{"formula": "low-density a-InGaZnO4 (ρ = 5.53 g/cm³)", "case": "Ga atom (bonded to 4 O; 3.27 Å from the defect) at an O vacancy holding one H (charge -1; as H on metal; the missing O was bonded to 3 In and 1 Ga; nearest metals Ga at 1.9 Å, In at 2.6 Å, In at 2.7 Å, In at 3.1 Å and Ga at 3.2 Å)", "xc": "DFT-r2SCAN", "remark": "not checked against measurements; a learned potential made the glass; metals trap two of the electrons, and in HSE06 such forms are almost never as stable as charge +1; includes a lasting rearrangement of the glass; without the cell's charged background, about 0.2 eV higher per unit of positive charge; with the core hole its sign may differ", "initial-state chemical shift of the Ga 1s binding energy from its mean in the defect-free film [eV]": -0.21, "initial-state chemical shift of the Ga 1s XPS binding energy from the same atom's defect-free value [eV]": 0.12}